When Ti substituting for Sc in Sc4C3 [I-43d] (1 in 32) is calculated with rev-vdW-DF2 (remark: doubtful: it includes the strain energy of another functional's geometry), the substitution energy E_sub is 0.38 eV.

We ran r2SCAN on Re substituting for Hg in Cu2HgSiS4 [Pmn21] (1 in 4) (remark: doubtful) and found that its calculated widest gap in the density of states around EF is 0.236 eV.

When a neutral As-site vacancy (VAs) in As2Ni4Sb2Zr3 [Fmm2, orthorhombic] (relative to the pure elements, supercell of 33 atoms) is calculated with HSE06 (remark: doubtful: it includes the strain energy of another functional's geometry), the defect formation enthalpy ΔHf is 5.31 eV.

We ran HSE06+BSE on Al2SiGeO6 [P31m] and found that its 589 nm refractive index with excitonic contributions included is 1.885.

We ran r2SCAN on Ba2Cu5Pt5 [Pmmm, orthorhombic] and found that its density of electronic states g(E) within roughly 0.4 eV on either side of the Fermi level is 0.362 states/eV per atom.

We ran PET-MAD-S 1.6 (machine-learned potential) on Pt4RhTa5 [P4/mmm, tetragonal] and found that its average volume per atom is 16.0 Å³ per atom.

We ran r2SCAN+rVV10 on a Re dopant on a Ta site (ReTa) in wolframite-type GaO4Ta (1/4 substitution) and found that its net magnetic moment of the simulation cell (spin only) is 2 μ_B and its max. atomic spin moment ms is 1.026 μ_B.

We ran TASK on the (100) facet of Cl4HNa5 [I4/mmm, tetragonal] (7.8 Å thick layer) and found that its ionization potential (IP) is 5.45 eV.

When the (100) facet of CoRuSc6 [I4/mmm, tetragonal] (11.1 Å thick layer) is calculated with PBEsol, the specific surface energy is 1.38 J m⁻².

We ran HSE06 on a Sb dopant on a Te site (SbTe) in AgLaSSrTe2 [Cmcm, orthorhombic] (1/12 substitution) and found that its calculated E_gap (HOMO-LUMO) is 0.000 eV.

When a neutral La vacancy in LaAuCu4 [F-43m] (24-atom cell) is calculated with PBEsol, the density of electronic states g(E) within roughly 0.4 eV on either side of the Fermi level is 0.450 states/eV per atom.

When a neutral Mg-on-Zr antisite (next to 4 Hf and 8 Zr) in MgHfZr6 [P4/mmm] (32-atom cell) is calculated with r2SCAN+D3(BJ)+SOC, the density of electronic states g(E) within roughly 0.4 eV on either side of the Fermi level is 1.115 states/eV per atom.